Computed values

Lu<sub>2</sub>O<sub>2</sub>S (P-3m1) by DFT-r2SCAN -> m<sub>e</sub>* (DOS) 1.2 m₀, N<sub>C</sub> (300 K) 3.1e+19 cm⁻³, energy difference between the first and second conduction bands 1.48 eV, hole effective mass m<sub>p</sub>* 0.98 m₀, effective hole mass for density of states calculations 2.9 m₀, effective density of states for holes at T = 300 K 1.3e+20 cm⁻³
Y3PtSi3 (Imm2) by DFT-r2SCAN -> ρλ figure of merit along the worst transport axis 46.5 ×10⁻¹⁶ Ω m², spin polarization of the current 12 %
CuF<sub>4</sub>Mg (I4/mcm) by DFT-r2SCAN -> total magnetic moment per atom 0.00 μB/atom
GaTaY (P4/nmm) by DFT-r2SCAN -> electric field gradient (EFG) V<sub>zz</sub> at gallium nuclei -1.78 ×10²¹ V/m², EFG asymmetry (Ga) 0.00, unsigned quadrupole coupling constant (QCC) of Ga 7.37 MHz, highest NQR transition frequency for Ga 3.68 MHz
BeLa<sub>3</sub>S<sub>7</sub>Sb (P6<sub>3</sub>) by DFT-r2SCAN -> lanthanum 5d occupation number per atom 1.7, lanthanum 4f occupation number per atom 0.2, La 4f-band center vs. VBM (occupied states) -1.87 eV, antimony 5s occupation number per atom 1.8, Sb 5s-band center vs. VBM (occupied states) -8.31 eV, antimony 5p occupation number per atom 2.4
La3Co7Ni2 (R-3m) by DFT-r2SCAN -> bulk modulus 104 GPa
KC<sub>2</sub>O<sub>4</sub>N<sub>5</sub>·2H<sub>2</sub>O (P1) by r²SCAN+rVV10 -> potassium 3p occupation number per atom 6.0, K 3p-band center vs. VBM (occupied states) -10.08 eV, carbon 2p occupation number per atom 2.1, C 2p-band center vs. VBM (occupied states) -4.80 eV, oxygen 2p occupation number per atom 4.6, O 2p-band center vs. VBM (occupied states) -2.62 eV
Au<sub>2</sub>Sc<sub>7</sub>Te<sub>2</sub> (Imm2) by DFT-r2SCAN -> NN Sc–Au separation 2.73 angstrom, NN Sc–Te separation 2.92 angstrom
BrFTl (Pm) by r²SCAN+rVV10 shifted to the HSE06 gap -> theoretical optical absorption onset relative to E<sub>g</sub> 0.22 eV, direct absorption edge (α = 10 μm⁻¹) 3.36 eV, optical absorption coefficient for vertical transitions at a wavelength of 589 nm 0.00 per μm, photovoltaic efficiency limit of a 0.5 μm film from direct optical transitions 7.4 %
As<sub>2</sub>CoMg<sub>2</sub>Ru (Ibam) by DFT-r2SCAN -> ρλ figure of merit along the worst transport axis 29.9 ×10⁻¹⁶ Ω m²
As<sub>6</sub>Ca<sub>3</sub>Pa<sub>2</sub>Pu (C2/m) by r²SCAN+rVV10 -> E<sub>form</sub> -1.40 eV atom⁻¹
Bi<sub>6</sub>Ca<sub>4</sub>Rh<sub>7</sub> (Im-3m) by DFT-r2SCAN -> elastic modulus c<sub>11</sub> 165 GPa, elastic modulus c<sub>12</sub> 62.8 GPa, elastic modulus c<sub>44</sub> 53.9 GPa